formula, space group, theory, result
tetragonal Sr2Gd2Ge2O, "I4/mmm, tetragonal", r2SCAN, nearest-neighbour Gd–O distance 2.35 angstrom; nearest-neighbour Sr–O distance 2.91 angstrom; nearest-neighbour Gd–Ge distance 3.12 angstrom
rhombohedral ScCr2HfS6, "R3, rhombohedral", r2SCAN, nearest-neighbour Cr–S distance 2.45 angstrom; nearest-neighbour Hf–S distance 2.52 angstrom; nearest-neighbour Sc–S distance 2.55 angstrom
Ti2SiN, P63/mmc, r2SCAN, nearest-neighbour Ti–N distance 2.09 angstrom; nearest-neighbour Ti–Si distance 2.64 angstrom
Zr4PdGa, I422, r2SCAN, nearest-neighbour Pd–Ga distance 2.65 angstrom; nearest-neighbour Zr–Ga distance 2.88 angstrom
orthorhombic NbOsB, "Pbam, orthorhombic", r2SCAN, d_NN(B–B) 1.87 angstrom; nearest-neighbour Os–B distance 2.22 angstrom; nearest-neighbour Nb–B distance 2.32 angstrom
orthorhombic PbCd4Te5, "Imm2, orthorhombic", r2SCAN+rVV10, nearest-neighbour Cd–Te distance 2.82 angstrom; nearest-neighbour Pb–Te distance 3.08 angstrom
rhombohedral RbNaIn2Br6, "R3, rhombohedral", r2SCAN+rVV10, nearest-neighbour In–Br distance 2.69 angstrom; nearest-neighbour Na–Br distance 3.06 angstrom; nearest-neighbour Rb–Br distance 3.32 angstrom
monoclinic Rh2IrAl8, "Cm, monoclinic", r2SCAN, nearest-neighbour Rh–Al distance 2.47 angstrom; nearest-neighbour Ir–Al distance 2.56 angstrom
orthorhombic W5Rh6Pt, "Immm, orthorhombic", r2SCAN, nearest-neighbour W–Rh distance 2.71 angstrom; nearest-neighbour Rh–Pt distance 2.76 angstrom
monoclinic V2Sb(PO4)3, "C2/c, monoclinic", r2SCAN+U, nearest-neighbour P–O distance 1.50 angstrom; nearest-neighbour V–O distance 1.93 angstrom; nearest-neighbour Sb–O distance 2.31 angstrom
cubic RaPo, "Fm-3m, cubic", r2SCAN+rVV10, nearest-neighbour Ra–Po distance 3.67 angstrom
rhombohedral RbIn2NpBr6, "R3, rhombohedral", r2SCAN+rVV10, nearest-neighbour Np–Br distance 2.88 angstrom; nearest-neighbour In–Br distance 3.14 angstrom; nearest-neighbour Rb–Br distance 3.30 angstrom
monoclinic SrRh2(SeO3)4, "P2/m, monoclinic", r2SCAN, nearest-neighbour Se–O distance 1.69 angstrom; nearest-neighbour Rh–O distance 2.03 angstrom; nearest-neighbour Sr–O distance 2.59 angstrom
LuBi3O4Cl4, Amm2, r2SCAN+rVV10, nearest-neighbour Bi–O distance 2.25 angstrom; nearest-neighbour Lu–O distance 2.25 angstrom; nearest-neighbour Lu–Cl distance 2.88 angstrom; nearest-neighbour Bi–Cl distance 3.04 angstrom
rhombohedral Fe2Ir3, "R-3m, rhombohedral", r2SCAN, nearest-neighbour Fe–Ir distance 2.61 angstrom
trigonal Fr3Rb(TeO3)2, "P-3m1, trigonal", r2SCAN+rVV10, nearest-neighbour Te–O distance 1.86 angstrom; nearest-neighbour Rb–O distance 2.82 angstrom; nearest-neighbour Fr–O distance 3.15 angstrom